Calculated properties

formula	symmetry	method	electron mobility calculated with full electron–phonon matrix elements [cm²/Vs]	μ_h from full matrix elements [cm²/Vs]
Cd2HgS3	Cc	full matrix elements in PBEsol, on HSE06's bands	640	42